First-principles data

We ran r²SCAN on ZnGa2SiO6 in P21/c and found that its density is 5.29 g/cm3, its decomposition energy (negative if stable) is 67 meV atom⁻¹ and its atomization energy per atom is 5.13 eV per atom.